Computed values

| Crystal | Case | Theory | Remark | Si 2p3/2 core-electron binding energy (CEBE) from the adsorbate-free substrate's vacuum level on a scale anchored to one measured line [eV] | Si 2p3/2 CLS relative to the substrate component [eV] |
|---|---|---|---|---|---|
| bare Si(100) p(2×2) surface with tilted dimers | surface Si atom (bonded to 3 Si, and to I of the adsorbate; 0.5 Å below the adsorbate-free surface's top heavy atom) beside intact adsorbed SiH2I2, at a coverage of 0.85/nm² | PBEsol ΔSCF on r2SCAN+rVV10 geometries | its lab check passed, but had no case like this; at best metastable, as a reacted form is lower | 104.88 | 0.54 |